* monoclinic AlAs₄Ga₃In₂P₂ in Cm, no. 8: HSE06 hybrid DFT alloy formation enthalpy from the P3m1 parent compounds InAl₂As₂P and InGa₂As₂P -2.700 meV per atom